First-principles data

## orthorhombic HfPd₄Pt₃ (Immm, #71)
r2SCAN results
V/N: 16 Å^3/atom

## rhombohedral Cs₃K₂CuSb₂ (R3̄m, #166)
r2SCAN+rVV10 results
convex hull distance ΔE_hull: 0.0 meV per atom
cohesive energy (E_coh): 2.27 eV atom⁻¹
crystallographic density D_x: 4.18 g cm⁻³
formation energy with SOC: -0.529 eV atom⁻¹

## tetragonal MgRhAs (P4/nmm, #129)
r2SCAN results
magnetic moment at the Rh site: 0.18 μ_B

## triclinic PtAuF₆ (P1̄, #2)
r2SCAN results
average electron effective mass: 6.60 m_0

## tetragonal Rh₂Ga (I4/mmm, #139)
r2SCAN results
ħω_p (intraband, unscreened): 5.54 eV
minimum Drude plasma frequency over polarization directions: 4.50 eV
first (lowest) plasmon energy: 17.13 eV
Q_LSP (−ε′/ε″) at 633 nm: 0.12
solar-weighted absorptance of an optically thick sample: 35 %
T_lum (film thickness 10 nm): 19 %

## orthorhombic SmCrS₃ (Pnma, #62)
r2SCAN results
modulus of rigidity (G): 56.0 GPa
elastic modulus (E): 141 GPa
Poisson's ratio σ: 0.25
crystallographic density D_x: 5.29 g cm⁻³
incompressibility K: 94.6 GPa
A^U: 0.42

## cubic Nb₄Co₂N (Fd3̄m, #227)
r2SCAN results
d_NN(Nb–N): 2.17 Å
d_NN(Nb–Co): 2.51 Å

## trigonal SrSnVF₆ (P3̄1c, #163)
r2SCAN+U results
VB1–VB2 splitting in the spin channel of the VBM: 0.00 eV
magnitude of the VBM offset between spin channels: 2.33 eV